formula, symmetry, method, atomic volume [Å^3/atom]
rhombohedral Ba2Pd6GeAs, R-3m, SevenNet-0 (machine-learned potential), 22.5